DFT results

GGA-PBE predicts that TaWRh3Co3 [P-4m2] has a calculated energy gap of 0.00 eV. LDA predicts that In2GaS3 [P-3m1] has a calculated energy gap of 0.00 eV.